DFT results

orthorhombic KSc2F7 (Cmmm), Ti at the Sc position (Ti_Sc), 25% Ti-doped by DD-PBE0 -> computed gap between filled and empty levels 6.657 eV, net spin moment of the cell 1 μB, largest spin moment on one atom 0.917 μB
delafossite AgGaO2 (R-3m), vanadium at the Ag position, 1-in-7 replacement by HSE06 -> computed gap between filled and empty levels 0.240 eV, net spin moment of the cell 2 μB, largest spin moment on one atom 1.907 μB
monoclinic Cu2CdGeS2Se2 (C2), Ga at the Cd position (Ga_Cd), 1-in-4 replacement by r2SCAN -> computed gap between filled and empty levels 0.000 eV
monoclinic Sn3Ge5Se3Te5 (Pm), Bi at the Sn position (Bi_Sn) (site 3 of 3), 1-in-6 replacement by PBEsol -> computed gap between filled and empty levels 0.000 eV
monoclinic ZnC4H2O4 (C2/c), P at the C position (P_C) (next to 1 H), 4.17% P-doped by HISS -> computed gap between filled and empty levels 2.978 eV, net spin moment of the cell 1 μB, largest spin moment on one atom 0.171 μB
Cd5ZnSe5Te (Pmm2), Tl substituting for Cd (site 5 of 5), 1 in 10 by LDA -> computed gap between filled and empty levels 0.000 eV
monoclinic W3MoS5Te3 (Pm) by optB88-vdW -> computed gap between filled and empty levels 0.078 eV
trigonal Mo3VSeTe7 (P3m1), As at the Te position (As_Te) (site 6 of 7), 1-in-21 replacement by r²SCAN+rVV10 (remark: doubtful: the moment doesn't fit the electron count, so bands are partly filled on this k-mesh) -> computed gap between filled and empty levels 0.000 eV
orthorhombic K2Li4AsSb (Pmm2), Si at the Sb position (Si_Sb), 1-in-4 replacement by HSE06 -> computed gap between filled and empty levels 0.620 eV, net spin moment of the cell 0.999 μB, largest spin moment on one atom 0.185 μB
Cu2ZnGeTe4 (I-4), Re substituting for Cu (site 2 of 2), 1 in 8 by optB88-vdW -> computed gap between filled and empty levels 0.000 eV
orthorhombic Si4CGe3 (Pmm2), B at the C position (B_C), 1-in-4 replacement by LDA -> computed gap between filled and empty levels 0.000 eV
rhombohedral KCa2O6I (R3), neutral Ca antisite on the I site (Ca_I), 40 atoms/cell by HSE06 -> computed gap between filled and empty levels 0.533 eV, net spin moment of the cell 5 μB, largest spin moment on one atom 1.014 μB
trigonal RbGaBiH (P3m1), Te at the Bi position (Te_Bi), 25% Te-doped by r2SCAN -> computed gap between filled and empty levels 0.000 eV
monoclinic Ga2Al2PAs3 (Cm), neutral As monovacancy (V_As) (site 4 of 4), 32 atoms/cell by HSE06 -> computed gap between filled and empty levels 0.000 eV
orthorhombic TlCuHfS3 (Cmcm), Br at the S position (Br_S) (3-fold site), 1-in-18 replacement by HSE06 -> computed gap between filled and empty levels 0.000 eV
tetragonal AgCu2BiF8 (I-4) by HSE06 -> computed gap between filled and empty levels 3.178 eV, largest spin moment on one atom 0.826 μB